Computed values

Calculations on three-step thermal ALD of Ir on Ir(111) ([Ir(chd)(MeCp)] → O2 → NH3) (doses: 10 Pa for 2 s then 100 Pa for 10 s then 100 Pa for 10 s, with 5 s purges, chd: 1,3-cyclohexadiene) with a mean-field microkinetic model on optB88-vdW//rev-vdW-DF2 (worse than guessing on published processes) (remark: this model missed its lab check; the model has no sink for the precursor's carbon, so any that stays limits growth; self-limited growth) yield a net Ir growth per cycle (200 °C) of 2.4 atoms/nm² and a net Ir growth per cycle (300 °C) of 2.4 atoms/nm².

With a mean-field microkinetic model on r2SCAN+rVV10//rev-vdW-DF2 (worse than guessing on published processes), we obtain for IrSi deposition on the Si-terminated (011) face of IrSi (indexed with b < a < c) by thermal ALD with successive exposures to Ir(C5H7O2)3 and Si2H6 (doses: 10 Pa for 2 s then 100 Pa for 10 s, with 5 s purges, acac: acetylacetonate) (remark: this model missed its lab check; growth from the precursor alone may be false; the model has no sink for the precursor's carbon, so any that stays limits growth; no growth of IrSi, with solid SiO2 favoured; that may be false, as this functional puts deposition too far uphill; not yet steady) a net Ir growth per cycle (100 °C) of 0.00 atoms/nm² and a net Si growth per cycle (100 °C) of 0.00 atoms/nm².